Ti2NbN3 (space group I4/mmm, tetragonal), (001) surface plane, t_film = 6.4 Å
functional: PBE
remark: doubtful: it includes the strain energy of another functional's geometry
E_surf: 1.2 J/m²

tetragonal LaC2 (space group I4/mmm), (001) surface, 9.8 Å film
functional: PBEsol
workfunction: 4.2 eV

WMoC2 (space group P-3m1, trigonal), (10-10) surface plane, t_film = 7.6 Å
functional: PBE
electronic DOS in a window of about ±0.2 eV centered on the Fermi energy: 0.400 states/eV per atom

Si8Ge7C (space group F-43m)
functional: MACE-MPA-0 (machine-learned potential)
B0: 68 GPa

Ga2AlP3 (space group Imm2, orthorhombic), (010) surface plane, t_film = 17.5 Å
functional: PBE+D3(BJ)
remark: doubtful: it includes the strain energy of another functional's geometry
E_surf: 1.0 J/m²

MgZnO2 (space group R3m, rhombohedral), (11-20) surface plane, t_film = 9.7 Å
functional: PBE+D3(BJ)
remark: doubtful: it includes the strain energy of another functional's geometry
E_surf: 1.5 J/m²

ZrBeSi (space group P63/mmc, hexagonal), Be_Si⁰, supercell size: 24 atoms, reference: pure elements
functional: LDA
defect formation energy: 1.6 eV

L10 CoPd
functional: SevenNet-l3i5 (machine-learned potential)
enthalpy of mixing ΔH_mix with respect to pure Fm-3m palladium and Fm-3m cobalt: 51.47 meV/atom

Na3GdBr6 (space group R3, rhombohedral), V_Na⁰ (site 2 of 3), supercell size: 30 atoms, reference: pure elements
functional: MACE-MPA-0 (machine-learned potential)
defect formation energy: 2.8 eV

RuNiGe2 (space group P21, monoclinic)
functional: MACE-MPA-0 (machine-learned potential)
remark: without LO-TO splitting
highest-frequency Γ mode without LO–TO splitting: 250 cm⁻¹

W2Mo5 (space group C2/m, monoclinic)
functional: PET-OMAD-S (machine-learned potential)
GH: 100.2 GPa
E_Hill: 267.6 GPa
Voigt-Reuss-Hill Poisson ratio ν_VRH: 0.335
longitudinal acoustic velocity (polycrystalline average): 5.570 km/s
speed of sound (shear waves, polycrystal): 2.775 km/s
θD from elastic constants: 372.2 K

TiGa3 (space group Pm-3m, cubic), (111) surface plane, t_film = 11.4 Å
functional: r²SCAN+SOC
workfunction: 4.3 eV